Y on the Hf site in ferroelectric orthorhombic HfO2 (charge 0, spin 1/2, about C1 symmetry, nucleus: Hf with 7 O at 2.03 to 2.25 Å, 2.25 Å from the atom with the most spin) was studied in PBEsol on HSE06 geometries (remark: a lower, rearranged state exists; the defect's images may have set the spin's place; the electron may be partly the host's own; the isotropic part lacks core polarization), where its isotropic ¹⁷⁷Hf hyperfine coupling a equals -7.34 MHz and its axial ¹⁷⁷Hf hyperfine coupling b (A∥ = a + 2b) equals 0.43 MHz.